r2SCAN+D3(BJ) run on 3R-tungsten disulfide finished: computed Eg (direct) = 1.979 eV [observed: smallest direct gap 2.06 eV (3R, 77 K, A exciton transition energy, exciton binding not added)]
PBE+D3(BJ) run on K3GaSe3 (space group P21/c), -4.5% biaxial strain in the (010) plane finished: computed Eg (direct) = 2.232 eV